Q: What does r2SCAN+rVV10 give for a (116) slab of Pd$_{4}$Pt$_{5}$Bi [#139]?
A: The electron work function is 4.97 eV.

Q: What does DFT-r2SCAN give for HfRu$_{3}$C [#221]?
A: The magnetization M is 0.00 μB per atom.

Task: estimate the DFT-r2SCAN result for RbZr$_{3}$CoP$_{2}$S$_{2}$ [#166].
Answer: magnetization M 0.00 μB per atom

Q: What does DFT-HSE06 give for Ca3Al3Ge2TaO14 [P321]?
A: The magnetization M is 0.00 μB per atom.

Q: What does DFT-r2SCAN give for FeIr$_{4}$Ga$_{3}$ [#146]?
A: The formation energy is -0.31 eV per atom.

Task: estimate the DFT-r2SCAN result for hydrogen at an interstitial site (H$_{i}$) in TiBe$_{2}$C$_{2}$ [#164].
Answer: binding energy (BE) of one additional H atom -1.00 eV, volume change on inserting one H atom 2.9 Å^3 and change in total magnetization of the cell upon insertion of one H atom 0.00 Bohr magnetons

Task: estimate the r2SCAN+rVV10 result for CsTeO2F [Cm].
Answer: formation energy -1.82 eV per atom

Task: estimate the DFT-r2SCAN result for Ti$_{7}$V$_{2}$PbSnC$_{8}$ [#156].
Answer: calculated density 6.36 g/cm³, energy above the convex hull of competing phases 76 meV atom⁻¹, cohesive energy E$_{c}$ 6.50 eV per atom and density of states at the Fermi level 0.33 per eV per atom

Task: estimate the DFT-r2SCAN result for Zr30In5CBi18 [R-3m].
Answer: theoretical electronic band gap 0.00 eV

Q: What does DFT-HSE06 give for KBa$_{3}$Sn$_{2}$TaO$_{10}$ [#107]?
A: The theoretical smallest direct band-gap energy E$_{g}$,dir is 3.18 eV.

Q: What does DFT-HSE06 give for MgZn$_{5}$O$_{6}$ [#36]?
A: The magnetization M is 0.00 μB per atom.

Task: estimate the DFT-r2SCAN result for the (0001) surface of Ca2SnGeTe4 [R-3m].
Answer: γ$_{surf}$ 0.26 J m⁻²

Q: What does r2SCAN+rVV10 give for Cu$_{2}$MgSn$_{3}$S$_{8}$ [#166]?
A: The cell volume per atom is 20.1 Å³/atom.

Q: What does DFT-r2SCAN give for Mg3Be8Al6Si2N16 [P-3m1]?
A: The formation energy is -1.32 eV per atom.

Q: What does DFT-r2SCAN give for a (20-1) slab of MgV$_{2}$O$_{6}$ [#12]?
A: The ionization potential (IP) is 8.77 eV.

Q: What does DFT-HSE06 give for AlTaO4 [I41md]?
A: The theoretical smallest direct band-gap energy E$_{g}$,dir is 4.30 eV and the theoretical energy gap including spin-orbit interaction is 4.28 eV.

Q: What does DFT-r2SCAN give for LaBe$_{3}$H$_{9}$ [#1]?
A: The theoretical electronic band gap is 3.87 eV.

Task: estimate the DFT-r2SCAN result for MnNi2InN [P-3m1].
Answer: bulk modulus K 164 GPa

Task: estimate the DFT-r2SCAN result for HfMnIr$_{2}$ [#225] (elements: metals).
Answer: formation energy of the most stable exchange antisite pair 0.62 eV

Task: estimate the r2SCAN+rVV10 result for MnCr$_{6}$Hf$_{4}$VO$_{32}$ [#8].
Answer: magnetization M 0.00 μB per atom

Q: What does DFT-HSE06 give for V$_{7}$S$_{8}$ [#12]?
A: The theoretical electronic band gap is 0.73 eV.

Q: What does DFT-PBEsol give for Y$_{4}$Hf$_{5}$N$_{10}$ [#166]?
A: The rigidity modulus is 104 GPa and the Young modulus is 265 GPa.

Q: What does DFT-r2SCAN give for Sc$_{7}$GaN$_{7}$ [#156] (remark: the magnetic order is undecided)?
A: The largest atomic magnetic moment is 0.08 Bohr magnetons, the volume magnetization μ$_{0M}$ is 0.02 T and the abs(P(E$_{F}$)) is 34 %.

Q: What does DFT-r2SCAN give for Rh2FeGa [P21]?
A: The bulk modulus K is 198 GPa.